{"formula": "TiNb4AlC2", "sg": "P-6m2", "case": "Pb-for-Al substitution, 1 of 4 replaced", "xc": "GGA-PBEsol", "mean distance from the doped site to its 12 nearest neighbours [Å]": 3.001}
{"formula": "InAl2N3", "sg": "Cm", "xc": "LDA", "lattice constant a [Å]": 11.90, "lattice constant b [Å]": 3.210, "lattice constant c [Å]": 7.612}
{"formula": "SnGe", "sg": "F-43m", "case": "Al substituting for Sn, 25% Al", "xc": "GGA-PBE", "density of states within about 0.4 eV of the Fermi level [states/eV per atom]": 0.299}
{"formula": "AgAs2", "sg": "Pnnm", "case": "(001) face, 9.1 Å thin film", "xc": "GGA-PBEsol", "remark": "doubtful: it includes the strain energy of another functional's geometry", "surface energy [J/m2]": 0.8}
{"formula": "6H-perovskite LiBa3Ru2O9", "case": "neutral Ba vacancy defect (site 2 of 2), 30-atom supercell", "xc": "GGA-PBE", "remark": "not the ground state; doubtful", "density of states within about 0.4 eV of the Fermi level [states/eV per atom]": 0.458, "spin polarisation near the Fermi level [%]": 9.07, "net spin moment of the cell [μB]": 1.365, "largest spin moment on one atom [μB]": 0.903}
{"formula": "TiSiO4 (titanium orthosilicate)", "sg": "P2", "case": "In-for-Ti substitution (site 2 of 2), 1 of 6 replaced", "xc": "r²SCAN", "remark": "doubtful: it includes the strain energy of another functional's geometry", "substitution energy [eV]": 7.8}
{"formula": "titanium dioxide-II", "case": "(001) face, 9.9 Å thin film", "xc": "GGA-PBE", "surface energy [J/m2]": 0.9, "experiment": "TiO2 (rutile, P42/mnm): mean surface energy = 2.2 J/m² (anhydrous surface)"}
{"formula": "RuNi2Al3", "sg": "Cmmm", "case": "(100) face, 6.1 Å thin film", "xc": "GGA-PBEsol", "surface energy [J/m2]": 2.1}
{"formula": "half-Heusler YPdSb", "xc": "GGA-PBE", "lattice constant a [Å]": 6.604, "experiment": "a = 6.497 Å (MgAgAs type (half-Heusler))"}
{"formula": "C15 LaIr2", "case": "Cu-for-Ir substitution, Cu doping level: 25%", "xc": "GGA-PBEsol", "density of states within about 0.4 eV of the Fermi level [states/eV per atom]": 0.701}
{"formula": "CuAu-ordered GaAlAs2", "sg": "P-4m2", "case": "neutral Ga vacancy, 32-atom cell, from the pure elements", "xc": "PET-OMat-S+D3(BJ) (machine-learned potential)", "defect formation energy [eV]": 3.5}
{"formula": "BaSrTi2O6 (BST50)", "sg": "Cm", "xc": "LDA", "computed widest gap near the Fermi level [eV]": 1.933, "computed gap between filled and empty levels [eV]": 1.933, "experiment": "Ba0.5Sr0.5TiO3 (alloy, Pm-3m): optical gap = 3.96 eV (film)"}
{"formula": "FeB-type YNi", "sg": "Pnma", "case": "(001) face, 8.1 Å thin film", "xc": "r²SCAN", "remark": "doubtful: it includes the strain energy of another functional's geometry", "surface energy [J/m2]": 1.4}
{"formula": "Y3ScIn2N6", "sg": "Pmmm", "case": "neutral In vacancy defect, 24-atom supercell", "xc": "GGA-PBEsol", "remark": "doubtful: the moment doesn't fit the electron count, so bands are partly filled on this k-mesh", "net spin moment of the cell [μB]": 2.604, "largest spin moment on one atom [μB]": 0.400}
{"formula": "RuRh", "sg": "R-3m", "case": "(11-20) face, 4.0 Å thin film", "xc": "GGA-PBE", "surface energy [J/m2]": 2.6}
{"formula": "α-quartz silica", "sg": "P3221", "case": "(0001) face, 9.1 Å thin film", "xc": "PW91", "remark": "doubtful: it includes the strain energy of another functional's geometry", "surface energy [J/m2]": 2.2, "experiment": "SiO2 (quartz, P3121): mean surface energy = 0.78 J/m² (powder)"}